Simulation summary

We ran r²SCAN+rVV10 on a vacuum-separated Hf$_{0.5}$Zr$_{0.5}$O$_{2}$ ($\bar{1}$11) slab containing 3 cation layers and constructed from the monoclinic structure (space group P21/c) (interleaved Hf and Zr planes, each face modified by 4 replacement(s) of one O with 2 F per 44 Å² cell) (remark: not checked against measurements; the k-mesh can miss a band edge) and found that its ionisation energy (face with the higher vacuum level) is 9.84 eV, its ionisation energy (face with the lower vacuum level) is 9.80 eV, its electron affinity (face with the higher vacuum level) is 4.86 eV and its electron affinity (face with the lower vacuum level) is 4.81 eV.